Task: estimate the G0W0@ωB97X-D3(BJ)//ωB97X-D3(BJ) result for gaseous YCl2(NHtBu) (name: (tert-butylamido)dichloroyttrium) (remark: not checked against measurements).
Answer: ionization energy of occupied level 1, counted from the highest, degenerate levels grouped 9.1 eV, ionization energy of occupied level 2, counted from the highest, degenerate levels grouped 11.1 eV, ionization energy of occupied level 3, counted from the highest, degenerate levels grouped 11.2 eV, ionization energy of occupied level 4, counted from the highest, degenerate levels grouped 11.5 eV, ionization energy of occupied level 5, counted from the highest, degenerate levels grouped 11.5 eV and ionization energy of occupied level 6, counted from the highest, degenerate levels grouped 11.7 eV

Task: estimate the B2GP-PLYP-D3(BJ)//ωB97X-D3(BJ) result for gaseous HfCl3(hmds) (name: (bis(trimethylsilyl)amido)trichlorohafnium) (remark: not checked against measurements).
Answer: ionisation energy (vertical) 9.43 eV, adiabatic IP 8.85 eV, VEA 0.00 eV, adiabatic electron affinity (EA_a) 0.79 eV and vertical photodetachment energy of the anion 1.77 eV

Q: What does ωB97M-V//ωB97X-D3(BJ) give for gas-phase cleavage of Mn(SiH3)(CO)5⁺ into Mn(CO)5 and SiH3 with charge retention on SiH3 (remark: not checked against measurements; the double hybrid and the other functionals disagree)?
A: The fragmentation energy at 0 K is 2.32 eV.

Q: What does LAK on r2SCAN geometries give for a Zn atom (bonded to 4 O at 1.90 to 2.16 Å) in amorphous Ga-Zn oxide (Ga:Zn = 1:1) (defect-free, quenched sample 5) (remark: such values missed their lab check; a learned potential made the glass)?
A: The C_Q(⁶⁷Zn) is 30.9 MHz.

Task: estimate the HSE06 hybrid DFT result for the Li_Ga–V_O complex in β-Ga2O3 (C2/m, No. 12) (charge +1, spin 1/2, on the Ga site with 4 O at a mean 1.84 Å and the O site with 3 Ga at a mean 1.91 Å, about C1 symmetry, nucleus: Ga with 4 O at 1.83 to 1.89 Å, 1.89 Å from the atom with the most spin).
Answer: Voronoi spin population of the atom -0.006 electrons, site-projected net spin of s character (PAW sphere) -0.005 electrons, p-orbital spin population in the atom's PAW sphere -0.010 electrons and d-orbital spin population in the atom's PAW sphere 0.005 electrons

Task: estimate the PBEsol + Kubo-Greenwood result for C atoms dispersed at random in the lattice interstices of CoSi (P2_13, No. 198) (3.1 for every 100 sites of the host lattice, starting from ferromagnetic order, stationary atoms, mean over transport directions, conductivities of both spins summed) (remark: not checked against measurements; spin mixing could raise it; unreliable and perhaps mostly an artifact, as the method gives even the perfect crystal a sizable resistivity; the host has few or slow carriers, so it may be off severalfold; the interstitials may not be on their most stable site; another site could change it twofold or more).
Answer: ρ0 399 μΩ·cm and concentration-normalised residual resistivity of the defects 130 μΩ cm per % of sites

Q: What does rev-vdW-DF2 give for the band of the umbrella of CH3 bonded to Al (3 modes per cell) at the reacting site after the step O-SiMe3* + [AlMe2(OiPr)]2 → O-Al2Me3(OiPr)2* + SiMe4 (earlier: SiMe3(NMe2) binds at O-H and loses NMe2 as HNMe2) on α-cristobalite SiO2(101) with 4.9 single silanols per nm² (1.6 nm² cell) (remark: not checked against measurements; the product may have lower forms)?
A: The IR intensity per cell from the dynamic dipole normal to the surface is 53 km/mol.

Q: What does r2SCAN with semicore states give for an In atom (bonded to 6 O at 2.08 to 2.45 Å) in amorphous In-Ga oxide (In:Ga = 2:1) (defect-free, quenched sample 7) (remark: such values missed their lab check, which had only other elements; a learned potential made the glass)?
A: The ¹¹⁵In C_Q is 183 MHz.

Task: estimate the harmonic transition-state theory on optB88-vdW//rev-vdW-DF2 result for H loss from H2O* to give OH* and H* on the Si-terminated (111) facet of NiSi2 already carrying 15.6 Si adatoms per nm² (1.15 nm² surface supercell) (remark: the same calculation in rev-vdW-DF2 missed its lab check on clean surfaces' barriers; the surface itself rearranges).
Answer: log10 k_fwd (s⁻¹) at 200 °C 9.0, log10 k_fwd (s⁻¹) at 300 °C 9.3, log10 k_fwd (s⁻¹) at 400 °C 9.5 and log10 of the reactive sticking probability at 300 °C -3.2

Task: estimate the HSE06 hybrid DFT result for an adatom of Ag on free-standing monolayer 1T-HfS2 (remark: a carrier spreads over the cell; such sites, shapes and spins missed their lab check).
Answer: M_tot (spin only, q = 0) 1 μB, nearest-neighbour Ag–S distance in charge state 0 2.60 Å, Ag height above the top atomic layer in charge state 0 1.54 Å and Bader partial charge on the Ag atom, cell charge 0 0.56 e

Q: What does TASK on r2SCAN geometries give for rutile GeO2 (P42/mnm) with Si/(Si+Ge) = 6.25% (2.2×10²¹ cm⁻³) (non-SOC calculation, ordered array of neutral impurities, host at its undoped r2SCAN lattice constants) (remark: not checked against measurements)?
A: The VBM energy of the doped crystal relative to the pristine VBM, after alignment at the host cores is 0.039 eV, the unfolded spectral weight of the valence band maximum is 99 %, the silicon character of the valence band edge is 0.0 %, the doping-induced conduction band edge shift (aligned at the host cores) is 0.051 eV, the Bloch spectral weight of the CB edge is 99 % and the atom-projected weight of Si at the conduction band edge EC is 1.5 %.

Task: estimate the r2SCAN + one-dimensional multiphonon theory with HSE06 coupling result for the Ca_Ga–V_Ga complex in alpha-GaN (spin magnetic moments of 1 and 0 μB in charge states +1 and 0, respectively) (remark: the same atoms are lower as another defect; other routes probably dominate; such values missed their lab check badly, and real capture can be far faster).
Answer: direct multiphonon electron capture cross-section at room temperature, charge state +1 1.2e-24 cm²